Calculated properties

With r²SCAN+rVV10, we obtain for WTe2 (tungsten ditelluride) in P-6m2, #187 an E(VB) − E(VB−1) of 1.68 eV.

Calculations on Ag2LiO4V in I-4, #82 with r²SCAN yield an E(VB) − E(VB−1) of 0.24 eV.